First-principles data

Q: What does r2SCAN+rVV10 give for the reaction SiH4(g) + H* → SiH3* + H2(g) (exchange with a surface group; the molecule's Si atom gives one of its own H atoms to the leaving group, and takes the surface's) at a surface Si atom on strained Si(001)-2x1:H (+3.0% in-plane, negative for compression) (2.51 nm² cell)?
A: The length of the new Si-Si bond in the product is 2.34 Å and the length of the new Si-H bond in the product is 1.49 Å.

Task: estimate the ωB97X-D3(BJ) result for gaseous Mg(thd)2⁺ (doublet, cation of: bis(2,2,6,6-tetramethyl-3,5-heptanedionato)magnesium).
Answer: zero-point energy 15.461 eV

Task: estimate the optB88-vdW//r2SCAN+rVV10 result for the reaction C4H9S* → C4H8 + S* + H* at a full inhibitor layer of butanethiol (bound by BuSH + OH* → C4H9S* + H2O; 4.1 per nm²) on amorphous WO3 with 4.1 OH/nm² (model of the native oxide on W) (1.46 nm² cell) (remark: r2SCAN+rVV10 missed its lab check on layers' densities and losses; one patch of a glass that a learned potential made).
Answer: activation barrier 1.70 eV, reaction energy (to the adsorbed products) 0.87 eV, reaction energy (to the separated products) 1.55 eV and desorption energy of the gaseous product 0.68 eV

Q: What does PBE0-D3(BJ)/SMD//B3LYP-D4 with no outer waters give for the aqueous half-reaction [RuO3(OH)(H2O)]⁻ + H2O + 2 H⁺ + 2 e⁻ ⇌ [Ru(OH)5(H2O)]⁻ (remark: the same calculation in ωB97M-V/SMD missed its lab check; the method's mean absolute error on like measurements is 0.38 V)?
A: The standard reduction potential vs SHE is 0.87 V.